DFT results

PBEsol predicts that ScYCS in P-6m2 has a single-crystal elastic constant C33 of 255.8 GPa, a single-crystal elastic constant C44 of 84.76 GPa, a Voigt-Reuss-Hill Poisson ratio ν_VRH of 0.223, a polycrystalline longitudinal sound velocity of 7.248 km s⁻¹, a polycrystalline transverse sound velocity of 4.330 km s⁻¹ and a θ_D from the mean sound velocity of 558.0 K.

PBEsol predicts that MoTi4HfN6 in P4/mmm has a single-crystal elastic constant C33 of 636.3 GPa, a single-crystal elastic constant C44 of 123.2 GPa, a Voigt-Reuss-Hill Poisson ratio ν_VRH of 0.268, a polycrystalline longitudinal sound velocity of 8.157 km s⁻¹, a polycrystalline transverse sound velocity of 4.590 km s⁻¹ and a θ_D from the mean sound velocity of 710.3 K.

PBEsol gives Li4Cs4PoTe3 in I4mm a single-crystal elastic constant C33 of 25.67 GPa, a single-crystal elastic constant C44 of 6.46 GPa, a Voigt-Reuss-Hill Poisson ratio ν_VRH of 0.263, a polycrystalline longitudinal sound velocity of 2.519 km s⁻¹, a polycrystalline transverse sound velocity of 1.428 km s⁻¹ and a θ_D from the mean sound velocity of 145.3 K.

r2SCAN gives Mg2SSe in R-3m a single-crystal elastic constant C33 of 145.8 GPa, a single-crystal elastic constant C44 of 50.32 GPa, a Voigt-Reuss-Hill Poisson ratio ν_VRH of 0.215, a polycrystalline longitudinal sound velocity of 6.377 km s⁻¹, a polycrystalline transverse sound velocity of 3.843 km s⁻¹ and a θ_D from the mean sound velocity of 474.7 K.

PBEsol gives In4NP2As in R3m a single-crystal elastic constant C33 of 135.8 GPa, a single-crystal elastic constant C44 of 25.57 GPa, a Voigt-Reuss-Hill Poisson ratio ν_VRH of 0.324, a theoretical Vickers hardness (H_v, empirical model) of 4.219 GPa, a polycrystalline longitudinal sound velocity of 4.453 km s⁻¹ and a polycrystalline transverse sound velocity of 2.272 km s⁻¹.

LDA predicts that ZrLiRbF6 in P312 has a single-crystal elastic constant C33 of 39.78 GPa, a single-crystal elastic constant C44 of 17.77 GPa, a Voigt-Reuss-Hill Poisson ratio ν_VRH of 0.331, a polycrystalline longitudinal sound velocity of 3.825 km s⁻¹, a polycrystalline transverse sound velocity of 1.921 km s⁻¹ and a θ_D from the mean sound velocity of 254.9 K.

HSE06 predicts that TiZr4 in I4/m has a single-crystal elastic constant C33 of 122.6 GPa, a single-crystal elastic constant C44 of 62.68 GPa, a Voigt-Reuss-Hill Poisson ratio ν_VRH of 0.311, a polycrystalline longitudinal sound velocity of 4.903 km s⁻¹, a polycrystalline transverse sound velocity of 2.568 km s⁻¹ and a θ_D from the mean sound velocity of 304.7 K.

LDA predicts that K3H2Br in P-3m1 has a single-crystal elastic constant C33 of 27.45 GPa, a single-crystal elastic constant C44 of 14.10 GPa, a Voigt-Reuss-Hill Poisson ratio ν_VRH of 0.243, a polycrystalline longitudinal sound velocity of 3.732 km s⁻¹, a polycrystalline transverse sound velocity of 2.174 km s⁻¹ and a θ_D from the mean sound velocity of 246.5 K.